First-principles data

tetragonal PbTiO3(100)/cubic Na2S(111) by r2SCAN+rVV10 with HSE06 band edges → VBM of PbTiO3 relative to Na2S -0.381 eV, CBM of PbTiO3 relative to Na2S -1.11 eV
β-NaN3(01-12)/trigonal SiO2(10-10) by r2SCAN+rVV10 with HSE06 band edges → VBM of NaN3 relative to SiO2 2.91 eV, CBM of NaN3 relative to SiO2 0.282 eV
trigonal BaMg2Bi2(0001)/half-Heusler NbFeSb(100), lattice match 2 by r2SCAN+rVV10 with HSE06 band edges → VBM of BaMg2Bi2 relative to NbFeSb 0.572 eV, CBM of BaMg2Bi2 relative to NbFeSb -0.114 eV
trigonal CaMg2As2(0001)/cubic Si(110), lattice match 3 by r2SCAN+rVV10 with HSE06 band edges → VBM of CaMg2As2 relative to Si -0.475 eV, CBM of CaMg2As2 relative to Si 0.251 eV
rhombohedral KLaTe2(11-20)/cubic Si(111), lattice match 3 by r2SCAN+rVV10 with HSE06 band edges → VBM of KLaTe2 relative to Si -0.737 eV, CBM of KLaTe2 relative to Si 0.107 eV
R-3c FeBO3(0001) on P63/mmc BN(0001) by r2SCAN+rVV10 with HSE06 band edges → VBM of FeBO3 relative to BN -2.10 eV, CBM of FeBO3 relative to BN -3.88 eV
rock-salt LiF(100)/tetragonal Cu2CdGeSe4(001) by r2SCAN+rVV10 with HSE06 band edges → VBM of LiF relative to Cu2CdGeSe4 -4.63 eV, CBM of LiF relative to Cu2CdGeSe4 6.39 eV
h-YInO3(10-10)/cubic ScNiSb(110) by r2SCAN+rVV10 with HSE06 band edges → VBM of YInO3 relative to ScNiSb -3.18 eV, CBM of YInO3 relative to ScNiSb 0.0292 eV
rhombohedral ZnSnF6(01-12)/hexagonal MoSe2(0001) by r2SCAN+rVV10 with HSE06 band edges → VBM of ZnSnF6 relative to MoSe2 -6.05 eV, CBM of ZnSnF6 relative to MoSe2 -1.12 eV
cubic SrS(100)/rock-salt MgO(100) by r2SCAN+rVV10 with HSE06 band edges → VBM of SrS relative to MgO 0.892 eV, CBM of SrS relative to MgO -2.38 eV
olivine-type Ca2GeO4(101)/tetragonal BaS3(100) by r2SCAN+rVV10 with HSE06 band edges → VBM of Ca2GeO4 relative to BaS3 -1.43 eV, CBM of Ca2GeO4 relative to BaS3 1.57 eV
rhombohedral Bi2Te3(0001)/cubic GaSb(111)A by r2SCAN+rVV10 with HSE06 band edges → VBM of Bi2Te3 relative to GaSb -1.22 eV, CBM of Bi2Te3 relative to GaSb -1.57 eV